[DFT (r2SCAN)] Sr₂FeTaO₆ (P4/mmm), +1.5% strain along [100], no Poisson relaxation: near-Fermi-level density of states (DOS, window half-width ≈ 0.2 eV) = 0.138 states/eV per atom, DOS spin polarization near EF = -66.94 %, max. atomic spin moment ms = 4.005 Bohr magnetons, strain energy = 2.835 meV per atom, applied uniaxial stress (σ > 0 for tension) = 5.022 GPa
[rev-vdW-DF2] TiSe₂ (P-3m1), in the unit cell of SnSe₂ (remark: doubtful): near-Fermi-level density of states (DOS, window half-width ≈ 0.2 eV) = 0.322 states/eV per atom